| Crystal | Symmetry | System | Functional | Remark | Result |
|---|---|---|---|---|---|
| transfer of one oxygen atom from HCOOH* to the surface, leaving CHOH*, on Ru(10-15) initially covered with 1.8 EtCp groups/nm² | - | cell cross-section 1.69 nm^2 | RPBE//rev-vdW-DF2 | - | reverse activation barrier from the separately adsorbed products 1.70 eV |
| 4H-SiC | P63mc | Gd on C's site, 4H polytype, quasi-cubic (k) C site, charge +2, 1 unpaired electron, Gd relaxed off the site, no free-carrier scattering, 1e20 defects/cm³ | PBEsol (partly with r2SCAN force constants) + T-matrix and Boltzmann transport | the same calculation in r2SCAN missed its lab check on dopants that give free carriers; the defect's scattering is probably a little low; leaves out scattering by the defect's spin or reorientation; from a small supercell, whose images affect the defect strongly; rough, as its distortion may be an artifact of one k-point | mean phonon-defect scattering rate from the force-constant change alone (2 THz) 1.3 ns⁻¹; mean phonon-defect scattering rate from the force-constant change alone (3 THz) 19 ns⁻¹; mean phonon-defect scattering rate from the force-constant change alone (4 THz) 270 ns⁻¹; mean phonon-defect scattering rate from the force-constant change alone (6 THz) 110 ns⁻¹; mean phonon-defect scattering rate from the force-constant change alone (8 THz) 220 ns⁻¹; mean phonon-defect scattering rate from the force-constant change alone (12 THz) 240 ns⁻¹ |